Simulation summary

* LaNi2SnSi in #107, As_Si, site fraction 1/5: r2SCAN+rVV10 ΔE_sub -0.51 eV
* LaYNb2O8 in #5, Mo_Nb (site 2 of 2), site fraction 1/4: r2SCAN+rVV10 (remark: doubtful: it includes the strain energy of another functional's geometry) ΔE_sub 3.36 eV
* L12 AuAg3 in #221, Pt_Au, site fraction 1/8: MACE-MPA-0 (machine-learned potential) ΔE_sub 0.16 eV
* Rb2MnS2 in #72, Bi_Mn, site fraction 1/6: r2SCAN+rVV10 (remark: not the ground state; doubtful: it includes the strain energy of another functional's geometry) ΔE_sub 3.01 eV
* Mg2Cd3Te5 in Cm, In substituting for Mg (site 2 of 2), 1 in 6: PET-MAD-S 1.6 (machine-learned potential) ΔE_sub 1.64 eV
* HfSnO4 in P-3m1, Cl substituting for O (next to 3 Sn), 1 in 16: MACE-MPA-0+D3(BJ) (machine-learned potential) ΔE_sub 1.52 eV
* Zr2TaNb5N5 in #25, Sn_Nb (site 4 of 5), site fraction 1/10: PET-MAD-S 1.6 (machine-learned potential) ΔE_sub 3.35 eV
* TiPtSe4 in P-3m1, Sc substituting for Ti, 1 in 4: PET-MAD-S 1.6 (machine-learned potential) (remark: doubtful: it includes the strain energy of another functional's geometry) ΔE_sub -1.02 eV
* stannite-type Cu2ZnSnSe4, Ni_Cu, site fraction 1/8: vdW-DF-cx (remark: doubtful: it includes the strain energy of another functional's geometry) ΔE_sub 0.54 eV
* TiTaNb2C2 in P3m1, V substituting for Ta, 1 in 4: DFT-PBEsol ΔE_sub 0.42 eV
* HfZrTi2O8 in #25, Nb_Ti (site 1 of 2), site fraction 1/4: DFT-PBE ΔE_sub 1.32 eV
* ScBi2SbTe6, Cd_Bi (site 2 of 2) in a sheet, site fraction 1/4: PET-MAD-S 1.6 (machine-learned potential) ΔE_sub -0.18 eV
* Si2CGe in P1, As substituting for Ge (site 3 of 3), 1 in 6: PET-OMat-S (machine-learned potential) ΔE_sub -0.03 eV
* Zr2Si in #140, Ga_Si, site fraction 1/8: DFT-PBE (remark: doubtful: it includes the strain energy of another functional's geometry) ΔE_sub 1.00 eV
* ordered InP0.25As0.75 in #160, C_As (site 1 of 3), site fraction 1/12: DFT-r2SCAN ΔE_sub 3.43 eV
* β-MoGe2, W_Mo, 1-in-9 doping, with +1% equibiaxial strain parallel to (001): DFT-PBE (remark: doubtful: it includes the strain energy of another functional's geometry) ΔE_sub 0.70 eV